Computed values

bare α-Al2O3(0001), reaction WCl5 → WCl4* + Cl* (dissociative adsorption), 1.37 nm² cell | transition-state theory on r2SCAN+rVV10 (remark: this method missed its lab check on barriers) | log10 surface reaction rate constant (s⁻¹, from the adsorbed state, 100 °C) 9.5 | log10 surface reaction rate constant (s⁻¹, from the adsorbed state, 200 °C) 10.1 | log10 surface reaction rate constant (s⁻¹, from the adsorbed state, 300 °C) 10.5 | log10 surface reaction rate constant (s⁻¹, from the adsorbed state, 400 °C) 10.7
amorphous SiO2 with 4.1 OH per nm², reaction O-H* + O-SnBr3* → (O)2SnBr2* + HBr (later ligand exchange; following O-H* + SnBr4 → O-SnBr3* + HBr; the grafted Sn is bonded to one O of the surface), 1.45 nm² cell | transition-state theory on ωB97M-V//r2SCAN+rVV10 with a CCSD(T) cluster correction (remark: r2SCAN+rVV10 missed its lab check on barriers; one patch of a glass that a learned potential made) | log₁₀ of the first-order rate constant for barrier crossing at 100 °C, in s⁻¹ -3.9 | log₁₀ of the first-order rate constant for barrier crossing at 200 °C, in s⁻¹ -0.5 | log₁₀ of the first-order rate constant for barrier crossing at 300 °C, in s⁻¹ 1.8 | log₁₀ of the first-order rate constant for barrier crossing at 400 °C, in s⁻¹ 3.3
hydroxylated (001) surface of anatase TiO2, bearing 4.7 terminal OH groups per square nanometre, reaction O-H* + AlCl3 → O-AlCl2* + HCl (first ligand exchange), 1.28 nm² cell | transition-state theory on ωB97M-V//r2SCAN+rVV10 (remark: r2SCAN+rVV10 missed its lab check on barriers) | log10 k_ads→TS (k in s⁻¹) at 100 °C 0.6 | log10 k_ads→TS (k in s⁻¹) at 200 °C 3.1 | log10 k_ads→TS (k in s⁻¹) at 300 °C 4.7 | log10 k_ads→TS (k in s⁻¹) at 400 °C 5.9
clean Cu(111), reaction Co(C5H5)(CO)* → Co(C5H5)* + CO* (further dissociation; following CoCp(CO)2 → Co(C5H5)(CO)* + CO*; the grafted Co is bonded to three Cu of the surface), 0.88 nm² cell | transition-state theory on RPBE//r2SCAN+rVV10 (remark: not checked against measurements) | log₁₀ of the first-order rate constant for barrier crossing at 100 °C, in s⁻¹ -0.7 | log₁₀ of the first-order rate constant for barrier crossing at 200 °C, in s⁻¹ 2.3 | log₁₀ of the first-order rate constant for barrier crossing at 300 °C, in s⁻¹ 4.2 | log₁₀ of the first-order rate constant for barrier crossing at 400 °C, in s⁻¹ 5.6
β-Si3N4(0001) surface with 6.0 NH2 groups and 6.0 NH groups per nm², etch step (*N)2(*NH)HfF + HF(g) + H2O(g) → (*N)2HfF2···*NH2 + H2O(g) (HF adding across the Hf-N back bond (to *NH), with H2O as the proton's relay; Hf in place of the reacting Si atom; the site also has a dative bond to *NH), 1.50 nm² cell | transition-state theory on HSE06-D3(BJ)//r2SCAN+rVV10 (remark: r2SCAN+rVV10 missed its lab check on barriers) | log10 of the elementary-step rate constant in s⁻¹ from the adsorbed state at T = 25 °C 2.8 | log10 of the elementary-step rate constant in s⁻¹ from the adsorbed state at T = 250 °C 7.3 | log10 of the elementary-step rate constant in s⁻¹ from the adsorbed state at T = 600 °C 9.7
a-Si2N2O (1.7 NH2 nm⁻², 3.4 OH nm⁻², 3.4 NH nm⁻²), etch step (*NH)2(*O)Si(OH) + HF(g) + HF(g) → (*NH)2SiF(OH) + *OH + HF(g) (HF breaking the Si-O back bond, with a second HF as the proton's relay), at the Si that starts bonded to O at 1.62, O at 1.66, N at 1.70 and N at 1.73 Å, whose 1.66 Å bond breaks, 1.18 nm² cell | transition-state theory on rev-vdW-DF2//r2SCAN+rVV10 (remark: r2SCAN+rVV10 missed its lab check on barriers; a higher saddle may lie on the way; a lower path may exist; its edge-sharing tetrahedra may be unusually reactive; one patch of a glass that a learned potential made; one site of one small amorphous model; the surface is metastable, as it has a lower form) | log10 of the elementary-step rate constant in s⁻¹ from the adsorbed state at T = 25 °C -32.3 | log10 of the elementary-step rate constant in s⁻¹ from the adsorbed state at T = 250 °C -13.0 | log10 of the elementary-step rate constant in s⁻¹ from the adsorbed state at T = 600 °C -2.8
otherwise clean 2×2 adatom reconstruction of Ge(111), reaction CH3* + H* → CH4(g) (recombinative desorption) at an adatom and the nearest rest atom (Ge-CH3 and Ge-H), 1.66 nm² cell | transition-state theory on rev-vdW-DF2//r2SCAN+rVV10 (remark: r2SCAN+rVV10 missed its lab check on barriers) | log₁₀ of the first-order rate constant for barrier crossing at 300 °C, in s⁻¹ -3.7 | log₁₀ of the first-order rate constant for barrier crossing at 400 °C, in s⁻¹ -1.2 | log₁₀ of the first-order rate constant for barrier crossing at 500 °C, in s⁻¹ 0.7
AlN(10-10) fully covered by NH2 on the top Al sites and H on the top N sites, one per site, reaction N-H* + N-Ta(NH2)4* → (N)2Ta(NH2)3* + NH3 (condensation; following N-H* + TaCl5 → N-TaCl4* + HCl and then N-TaCl4* + NH3 → N-TaCl3(NH2)* + HCl and then N-TaCl3(NH2)* + NH3 → N-TaCl2(NH2)2* + HCl and then N-TaCl2(NH2)2* + NH3 → N-TaCl(NH2)3* + HCl and then N-TaCl(NH2)3* + NH3 → N-Ta(NH2)4* + HCl; the grafted Ta is bonded to one N of the surface), 0.93 nm² cell | transition-state theory on RPBE//r2SCAN+rVV10 (remark: not checked against measurements; a surface group had already gained or lost an atom, unlike in the equation; the products lie above the transition state; the starting fragment isn't quite the equation's) | log k (base 10, s⁻¹) relative to an intermediate as the starting state, T = 100 °C 6.9 | log k (base 10, s⁻¹) relative to an intermediate as the starting state, T = 200 °C 8.2 | log k (base 10, s⁻¹) relative to an intermediate as the starting state, T = 300 °C 9.0 | log k (base 10, s⁻¹) relative to an intermediate as the starting state, T = 400 °C 9.5
InAs (110) surface, otherwise clean, reaction In(CH3)2* → InCH3* + CH3* (decomposition of an adsorbed fragment; the group's CH3 moves to a surface In atom that is three or more bonds from its site, and its In atom bonds to a surface In atom that is bonded to its site) at two bonded surface atoms (In-CH3 and As-In(CH3)2), 1.57 nm² cell | transition-state theory on r2SCAN+rVV10 (remark: this method missed its lab check on barriers) | log₁₀ of the first-order rate constant for barrier crossing at 400 °C, in s⁻¹ 7.5 | log₁₀ of the first-order rate constant for barrier crossing at 550 °C, in s⁻¹ 8.3 | log₁₀ of the first-order rate constant for barrier crossing at 700 °C, in s⁻¹ 8.9
a-InGaZnO4 surface with an areal OH density of 6.9 × 10¹⁴ cm⁻², reaction O-H* + Sn(iPr)(NMe2)3 → O-Sn(iPr)(NMe2)2* + HNMe2 (first ligand exchange), 1.16 nm² cell | transition-state theory on HSE06-D3(BJ)//r2SCAN+rVV10 (remark: r2SCAN+rVV10 missed its lab check on barriers; a barrierless path may exist; one patch of a glass that a learned potential made) | log10 surface reaction rate constant (s⁻¹, from the adsorbed state, 100 °C) 10.8 | log10 surface reaction rate constant (s⁻¹, from the adsorbed state, 200 °C) 11.2 | log10 surface reaction rate constant (s⁻¹, from the adsorbed state, 300 °C) 11.5 | log10 surface reaction rate constant (s⁻¹, from the adsorbed state, 400 °C) 11.8
hydroxylated (111) surface of bixbyite-type In2O3, bearing 3.4 bridging OH groups per square nanometre, reaction OH* + tBuOH → OtBu* + H2O (surface group's replacement), 1.78 nm² cell | transition-state theory on r2SCAN+rVV10 (remark: not checked against measurements; the barrier may be largely the molecule's release from another site; the product isn't quite the equation's; the products lie above the transition state) | log10 k_ads→TS (k in s⁻¹) at 100 °C 9.6 | log10 k_ads→TS (k in s⁻¹) at 200 °C 10.3 | log10 k_ads→TS (k in s⁻¹) at 300 °C 10.7 | log10 k_ads→TS (k in s⁻¹) at 400 °C 11.0
otherwise H-passivated Ge(110) surface, reaction F* + H* → HF(g) (recombinative desorption) at two bonded surface atoms (Ge-F and Sn-H), 1.36 nm² cell | transition-state theory on HSE06-D3(BJ)//r2SCAN+rVV10 with a ωB97M-V cluster correction (remark: r2SCAN+rVV10 missed its lab check on barriers) | log₁₀ of the first-order rate constant for barrier crossing at 300 °C, in s⁻¹ -5.9 | log₁₀ of the first-order rate constant for barrier crossing at 400 °C, in s⁻¹ -3.1 | log₁₀ of the first-order rate constant for barrier crossing at 500 °C, in s⁻¹ -1.0
InP (110) surface, otherwise clean, reaction CH3* + H* → CH4(g) (recombinative desorption) at two top atoms that face each other across a trough (In-CH3 and P-H), 1.47 nm² cell | transition-state theory on RPBE//r2SCAN+rVV10 (remark: r2SCAN+rVV10 missed its lab check on barriers) | log₁₀ of the first-order rate constant for barrier crossing at 400 °C, in s⁻¹ 4.0 | log₁₀ of the first-order rate constant for barrier crossing at 550 °C, in s⁻¹ 5.5 | log₁₀ of the first-order rate constant for barrier crossing at 700 °C, in s⁻¹ 6.5